Computed values

[r²SCAN + T-matrix] monoclinic Ga2O3, Al-for-Ga substitution, tet. Ga position, uncharged defect (remark: not checked against measurements): lowest resonance frequency in phonon scattering from the phase shifts, including broad resonances = 5.8 THz
[DFT-r2SCAN] NiSi (Pnma), cleavage on the (100) plane, MnP-type structure, axes b < a < c, cut between atomic planes 0.73 Å apart, with Si outermost on both sides: unrelaxed separation energy at an opening displacement of 1.4 Å = 3.730 J m⁻², unrelaxed separation energy at an opening displacement of 1.9 Å = 4.348 J m⁻², unrelaxed separation energy at an opening displacement of 2.6 Å = 4.681 J m⁻², unrelaxed separation energy at an opening displacement of 3.6 Å = 4.853 J m⁻², unrelaxed cleavage energy at full separation = 4.900 J m⁻²
[DFT-HSE06] ZnSe, Be-for-Zn substitution: single stable charge state of the dopant = 0.00 e
[HISS] near-interface V_Ga at SiO2/GaN(1-100), in GaN, 6.3 Å from interface 1, bonded to 4 N atoms (remark: one site in one model; a broken-symmetry spin state; the same calculation in HSE06 missed its lab check): U_eff (q = 0) = 0.30 eV
[HSE06 (partly with r²SCAN force constants) + T-matrix] monoclinic HfO2 (P21/c), W-for-Hf substitution, q = +2 (remark: not checked against measurements; the defect's scattering is probably a little low; a charged defect's resonance can depend on the cell's size; the change in the bonds probably reaches beyond the atoms calculated; the host's anharmonic force constants fit less well than usual): lowest resonance frequency in phonon scattering from the phase shifts, including broad resonances = 8.0 THz
[r²SCAN+rVV10] α-cristobalite SiO2(101) slab bearing 4.9 single silanols (≡Si-OH) per square nanometer of surface, band of the bend of OH bonded to Al and Si (one mode per cell) at the reacting site before the step Al-O-H* + HfCl4 → Al-O-HfCl3* + HCl (earlier: AlMe3 monomer binds at O-H and loses Me as CH4, then H2O replaces the grafted group's Me with OH, releasing CH4 (twice)), A_cell = 1.6 nm²: contribution of the assigned motion to the band = 67 %
[DD-r²SCAN] Si, Au at a substitutional site complexed with Se at a substitutional site, total magnetic moment 2 μB for q = +1 and 1 μB for q = 0 (remark: the spin is unsure; such values missed their lab check): full width at half maximum of the emission band at 0 K for electron capture at charge +1 = 0.10 eV, full width at half maximum of the emission band at 0 K for hole capture at charge 0 = 0.11 eV
[r²SCAN+rVV10] layered hexagonal (held flat) AlN with Be on 12.5% of the cation sites and Zr on 12.5% of the cation sites, stress-free, one quasi-random Al36Be6Zr6N48 cell (remark: not checked against measurements): energy difference from the wurtzite phase, E − E_wurtzite = 172.7 meV per formula unit
[rev-vdW-DF2//r²SCAN+rVV10] bare InAs(110) surface, etch step (*As)2(*AsH)InF → the surface without it + InF(g) (InF leaving; once the site has reacted with 1 HF), A = 1.57 nm² per surface cell (remark: not checked against measurements; it's only for a move to another site): ΔE_rxn (to adsorbed products) = 1.01 eV
[ωB97M-V/SMD//B3LYP-D4 with no outer waters] the aqueous conversion of [Cd(C6H5O7)(OH)(H2O)]²⁻ (roughly trigonal bipyramidal, singlet, ligand bound by 1 alcohol OH and 2 carboxyl O, protonated at coordinated alcohol O) to [Cd(C6H5O7)(OH)]²⁻ (tetrahedral, singlet, ligand bound by 1 alcohol OH and 2 carboxyl O, protonated at coordinated alcohol O), balanced by liquid water; ligand, in any protonation state: citrate (remark: not checked against measurements): standard Gibbs energy change at 25 °C = -0.9 kJ mol⁻¹
[DFT-r2SCAN] Y diffusion along the coincidence interface of Rh(111) with Ti-terminated TiN(111), matched at 16:13 surface cells, rotated by 13.9°, TiN strained by -0.4% and -0.4% (remark: this method missed its lab check; an idealized interface): diffusion barrier of the Y_RhV_Rh pair along [-101] = 1.88 eV, diffusion barrier of the Y_RhV_Rh pair along [1-21] = 1.88 eV
[RPBE at r²SCAN's lattice] C (Fd-3m), O on C's site next to O on C's site, charge -2, C2h symmetry, atom: the other of the defect's two O, with 2 C as neighbours: largest wavenumber from the one-atom partial Hessian (rest of the lattice frozen) = 948 cm⁻¹
[HSE06 on r²SCAN geometries] amorphous In-Zn oxide (In:Zn = 1:2), In atom (bonded to 5 O; 3.51 Å from the defect) at an O vacancy (charge 0; the missing O was bonded to 1 In and 3 Zn; nearest metals Zn at 1.7 Å, Zn at 1.8 Å, In at 2.2 Å, Zn at 2.7 Å and In at 3.0 Å) (remark: such values missed their lab check, which had only other elements; a learned potential made the glass; it may ionize in a larger cell; includes a lasting rearrangement of the glass): C_Q(¹¹⁵In) = -291 MHz
[binary-encounter-Bethe (BEB) theory on Hartree-Fock orbitals with an ωB97M-V threshold] gaseous Fe(C2Me2)(CO)3, name: (2-butyne)tricarbonyliron (remark: not checked against measurements; its ionization threshold is unsure): electron-impact TICS at 8 eV = 0.00187 Å², electron-impact TICS at 12 eV = 1.20 Å²
[DD-RSH-CAM] As2Se3 (C2/m), Te-for-Se substitution, Wyckoff letter i, multiplicity 4, bonded to 3 As, mean bond length 2.62 Å: shortest Te–As bond length, q = 0 = 2.69 Å, off-center displacement of Te (charge state 0) = 0.22 Å
[r²SCAN+rVV10] GaAs(110) passivated with one OH group on every outermost Ga and one H atom on every outermost As, band of the Ga-O stretch of OH bonded to Ga (4 modes per cell) at the reacting site after the step O-H* + MoO2Cl2 → O-MoO2Cl* + HCl, A_cell = 1.4 nm² (remark: the product may have lower forms): harmonic frequency ω of the band's lowest-frequency mode = 621 cm⁻¹, highest harmonic frequency in the band = 642 cm⁻¹